Simulation summary

HSE06 on r2SCAN geometries run on amorphous InGaZnO_x (In/Ga/Zn molar ratio 1/4/1), O atom (bonded to 1 In, 1 Ga and 1 Zn; 2.62 Å from the defect) at interstitial H (charge -1; as H on metal; nearest metals Ga at 1.6 Å, Zn at 1.8 Å, Ga at 2.8 Å, Ga at 2.9 Å and Ga at 3.0 Å) (remark: such values missed their lab check; a learned potential made the glass; usually not the lowest form at this charge) finished: ¹⁷O quadrupolar coupling constant C_Q = 5.44 MHz
HSE06 on r2SCAN geometries run on amorphous GaZnO_x (Ga/Zn = 2/1), O atom (bonded to 2 Ga and 1 Zn at 1.83 to 1.96 Å), quenched structure 5, no defects (remark: such values missed their lab check; a learned potential made the glass) finished: ¹⁷O quadrupolar coupling constant C_Q = 5.40 MHz
HSE06 on r2SCAN geometries run on amorphous InGaZnO_x (In/Ga/Zn molar ratio 3/2/1), O atom (bonded to 1 In, 2 Ga and 1 Zn; 2.64 Å from the defect) at interstitial H (charge -1; as H on metal; nearest metals In at 1.8 Å, Ga at 1.9 Å, Ga at 2.3 Å, In at 2.6 Å and Ga at 3.7 Å) (remark: such values missed their lab check; a learned potential made the glass; usually not the lowest form at this charge; includes a lasting rearrangement of the glass; the sign means little, as η is near 1) finished: ¹⁷O quadrupolar coupling constant C_Q = -3.27 MHz
r2SCAN run on amorphous In-Ga-Zn oxide (In:Ga:Zn = 2:3:1), O atom (bonded to 2 In and 1 Ga at 1.88 to 2.14 Å), defect-free, quenched sample 5 (remark: such values missed their lab check; a learned potential made the glass) finished: ¹⁷O quadrupolar coupling constant C_Q = 5.26 MHz, η_Q = 0.56
HSE06 on r2SCAN geometries run on amorphous In-Zn oxide (In:Zn = 1:5), O atom (bonded to 4 Zn; 3.70 Å from the defect) at interstitial H (charge -1; as a hydroxyl; nearest metals Zn at 2.5 Å, Zn at 2.6 Å, Zn at 2.6 Å, Zn at 2.7 Å and In at 2.7 Å) (remark: such values missed their lab check; a learned potential made the glass; it may ionize in a larger cell; metals trap two of the electrons, and in HSE06 such forms are almost never as stable as charge +1; includes a lasting rearrangement of the glass) finished: ¹⁷O quadrupolar coupling constant C_Q = -1.98 MHz
LAK on r2SCAN geometries run on amorphous InGaZnO_x (In/Ga/Zn molar ratio 1/3/6), O atom (neighbours Zn at 2.04 Å (which has 5 O), Zn at 2.07 Å (4 O), In at 2.08 Å (5 O), Zn at 2.15 Å (4 O); 2.41 Å from the defect) at an O vacancy (charge +2; the missing O was bonded to 1 In and 3 Zn; nearest metals Zn at 2.2 Å, Zn at 2.2 Å, Zn at 2.3 Å, In at 2.4 Å and Zn at 3.0 Å) (remark: such values missed their lab check; a learned potential made the glass; includes a lasting rearrangement of the glass) finished: ¹⁷O quadrupolar coupling constant C_Q = -2.14 MHz, η_Q = 0.54
r2SCAN run on amorphous InGaO_x (In/Ga = 3/1), O atom (bonded to 4 In at 2.17 to 2.24 Å), quenched structure 5, no defects (remark: such values missed their lab check; a learned potential made the glass) finished: ¹⁷O quadrupolar coupling constant C_Q = 2.07 MHz, η_Q = 0.63
LAK on r2SCAN geometries run on amorphous InZnO_x (In/Zn = 2/1), O atom (bonded to 1 In and 3 Zn; 2.63 Å from the defect) at an O vacancy with one H 3.3 Å away (charge -1; as H on metal; the missing O was bonded to 3 In and 1 Zn; the metals nearest to the vacant site are In at 1.8 Å, In at 1.9 Å, In at 2.0 Å, In at 3.4 Å and In at 3.5 Å) (remark: such values missed their lab check; a learned potential made the glass; metals trap two of the electrons, and in HSE06 such forms are almost never as stable as charge +1) finished: ¹⁷O quadrupolar coupling constant C_Q = 1.51 MHz
HSE06 on r2SCAN geometries run on low-density amorphous structure of InGaZnO4 at 4.75 grams per cubic centimetre, O atom (neighbours Ga at 1.84 Å (which has 4 O), In at 2.12 Å (3 O), Zn at 2.13 Å (4 O), In at 2.21 Å (6 O); 3.18 Å from the defect) at an O vacancy holding one H (charge -1; as H on metal; the missing O was bonded to 3 In; nearest metals In at 1.7 Å, In at 1.7 Å, In at 2.2 Å, Zn at 3.1 Å and Zn at 3.3 Å) (remark: such values missed their lab check; a learned potential made the glass; it may ionize in a larger cell; metals trap two of the electrons, and in HSE06 such forms are almost never as stable as charge +1) finished: ¹⁷O quadrupolar coupling constant C_Q = -1.64 MHz, η_Q = 0.24
r2SCAN run on amorphous Ga2O3, O atom (bonded to 3 Ga; 2.26 Å from the defect) at interstitial H (charge +1; as a hydroxyl; nearest metals Ga at 2.4 Å, Ga at 2.4 Å, Ga at 2.5 Å, Ga at 2.5 Å and Ga at 2.6 Å) (remark: such values missed their lab check; a learned potential made the glass) finished: ¹⁷O quadrupolar coupling constant C_Q = 5.13 MHz, η_Q = 0.57
r2SCAN run on amorphous In-Ga-Zn oxide (In:Ga:Zn = 10:1:1), O atom (bonded to 4 In at 2.13 to 2.35 Å), defect-free, quenched sample 5 (remark: such values missed their lab check; a learned potential made the glass; the sign means little, as η is near 1) finished: ¹⁷O quadrupolar coupling constant C_Q = -3.10 MHz, η_Q = 0.95
r2SCAN run on amorphous InZnO_x (In/Zn = 1/1), O atom (bonded to 3 In and 1 Zn; 2.92 Å from the defect) at an O vacancy holding one H (charge +1; as H on metal; the missing O was bonded to 2 In and 2 Zn; nearest metals Zn at 1.9 Å, In at 2.1 Å, Zn at 2.6 Å, In at 3.0 Å and In at 3.6 Å) (remark: such values missed their lab check; a learned potential made the glass) finished: ¹⁷O quadrupolar coupling constant C_Q = -3.46 MHz, η_Q = 0.48
HSE06 on r2SCAN geometries run on amorphous GaZnO_x (Ga/Zn = 5/1), O atom (neighbours Ga at 1.81 Å (which has 4 O), Ga at 1.93 Å (5 O), Zn at 1.97 Å (4 O); 2.85 Å from the defect) at an O vacancy (charge +2; the missing O was bonded to 2 Ga and 1 Zn; nearest metals Ga at 1.6 Å, Ga at 2.4 Å, Zn at 2.8 Å, Ga at 3.4 Å and Ga at 3.6 Å) (remark: such values missed their lab check; a learned potential made the glass) finished: ¹⁷O quadrupolar coupling constant C_Q = 6.61 MHz, η_Q = 0.09
LAK on r2SCAN geometries run on amorphous InZnO_x (In/Zn = 1/2), O atom (bonded to 2 In and 2 Zn; 3.70 Å from the defect) at an O vacancy with one H 4.2 Å away (charge -1; as H on metal; the missing O was bonded to 2 In and 2 Zn; the metals nearest to the vacant site are In at 1.6 Å, Zn at 2.0 Å, Zn at 2.5 Å, In at 3.1 Å and Zn at 3.3 Å) (remark: such values missed their lab check; a learned potential made the glass; it may ionize in a larger cell; metals trap two of the electrons, and in HSE06 such forms are almost never as stable as charge +1) finished: ¹⁷O quadrupolar coupling constant C_Q = 2.14 MHz
r2SCAN run on amorphous GaZnO_x (Ga/Zn = 1/5), O atom (bonded to 2 Ga and 1 Zn; 2.99 Å from the defect) at an O vacancy (charge +2; the missing O was bonded to 2 Ga and 1 Zn; nearest metals Zn at 2.3 Å, Ga at 2.9 Å, Ga at 2.9 Å, Zn at 3.0 Å and Zn at 3.2 Å) (remark: such values missed their lab check; a learned potential made the glass; includes a lasting rearrangement of the glass) finished: ¹⁷O quadrupolar coupling constant C_Q = 4.96 MHz, η_Q = 0.62
HSE06 on r2SCAN geometries run on amorphous InGaZnO_x (In/Ga/Zn molar ratio 2/1/3), O atom (bonded to 1 In and 3 Zn; 3.07 Å from the defect) at an O vacancy holding two H (charge +2; as one H on metal and a hydroxyl; the missing O was bonded to 3 In and 1 Zn; nearest metals In at 2.0 Å, Zn at 2.3 Å, In at 2.4 Å, In at 2.8 Å and Zn at 2.8 Å) (remark: such values missed their lab check; a learned potential made the glass) finished: ¹⁷O quadrupolar coupling constant C_Q = 2.31 MHz